Computed values

C11b FeAl₂ was studied in PBE, where its bulk modulus K equals 149 GPa.